Calculated properties

1. fluorinated bixbyite Y2O3(111), with 3.1 bridging F per nm², surface Y atom (bonded to 5 O, and to O of the adsorbate; 1.4 Å below the adsorbate-free surface's top heavy atom; one of 3 alike) beside reacted acetic acid (split into C2H3O2 (on Y) and H (on O)), coverage 0.52 per nm²: r2SCAN on r2SCAN+rVV10 geometries (remark: other products may be lower) net Bader charge of the yttrium atom in the ground state 2.23 e, final-state Bader charge of Y, including the core-hole charge 2.54 e